Simulation summary

* trigonal ZnCrTeO6 (P-31c, no. 163): DFT-r2SCAN distance between the nearest chromium and oxygen atoms 1.91 Å, distance between the nearest tellurium and oxygen atoms 1.93 Å, distance between the nearest zinc and oxygen atoms 2.15 Å
* hexagonal YPtAs (P63/mmc, no. 194): DFT-r2SCAN distance between the nearest platinum and arsenic atoms 2.48 Å, distance between the nearest yttrium and platinum atoms 3.04 Å, distance between the nearest yttrium and arsenic atoms 3.05 Å